DFT results

| formula | symmetry | case | theory | remark | formation energy [eV] |
|---|---|---|---|---|---|
| Ag3AuS2 | C2/c | neutral Ag vacancy (12-fold site), 24-atom cell, from the pure elements | DFT-LDA | doubtful: it includes the strain energy of another functional's geometry | 0.40 |
| MnCo7 | #123 | V_Co^× center (site 4 of 4), 32-atom cell, Co-rich growth conditions | r2SCAN meta-GGA | doubtful | 1.61 |
| ordered Cd0.5Zn0.5S0.8Se0.2 | #8 | V_Se^× center (site 2 of 2), 40-atom supercell, elemental reference states | r2SCAN meta-GGA | - | 3.17 |
| Pd9In2Sb | #123 | In_Pd^× center (site 4 of 4), 24-atom supercell, elemental reference states | MS1 | doubtful: it includes the strain energy of another functional's geometry | -0.43 |
| La3FeAl3Si2 | #157 | V_La^× center, 27-atom supercell, elemental reference states | MACE-MPA-0 (machine-learned potential) | - | 3.22 |
| Ga2AlPSb2 | P1 | neutral Ga vacancy (site 3 of 4), 36-atom cell, from the pure elements | vdW-DF-cx | doubtful: it includes the strain energy of another functional's geometry | 2.10 |
| Cd4Zn2S5Te | #8 | V_Cd^× center (site 2 of 4), 24-atom supercell, elemental reference states | r²SCAN+D3(BJ)-ATM | doubtful: it includes the strain energy of another functional's geometry | 4.00 |
| V6WGe | #200 | Ge_V^× center, 32-atom supercell, elemental reference states | HSE06 hybrid DFT | doubtful: it includes the strain energy of another functional's geometry | 0.43 |